Computed values

Calculations on tetragonal LiCuBi$_{2}$O$_{2}$S$_{2}$ [No. 115] with PBEsol+D3(BJ) yield a direction-averaged hole mass m$_{h}$ (harmonic mean) of 0.923 mₑ. With AM05, we obtain for rhombohedral strontium ruthenium oxide (Sr$_{3}$RuO$_{6}$) [No. 148] (remark: doubtful: the average over energy may be far from the value at the Fermi level itself, and can even change the other way) an electronic density of states near the Fermi level (within about 0.4 eV) of 0.424 states/eV per atom. With HSE06, we obtain for orthorhombic intermetallic Lu$_{3}$Pb$_{7}$ [No. 65] an average volume per atom of 28 Å3/atom. Calculations on tetragonal intermetallic BaPdPb$_{3}$ [No. 107] with PET-OMat-S (machine-learned potential) yield a Hill-averaged shear modulus G$_{H}$ of 15.19 GPa, a Hill-averaged Young's modulus of 40.76 GPa, an elastic stiffness coefficient c$_{11}$ of 63.33 GPa, an elastic stiffness coefficient c$_{12}$ of 35.46 GPa, an elastic stiffness coefficient c$_{13}$ of 31.37 GPa and an elastic stiffness coefficient c$_{33}$ of 64.07 GPa.